crystal & symmetry & theory & mixing energy relative to Pb$_4$SSe$_3$ and Pb$_4$STe$_3$ in the R$\bar{3}$m structure [meV atom⁻¹] \\
\hline
Pb4STe2Se & C2/m & GFN1-xTB (tight binding) & -6.129 \\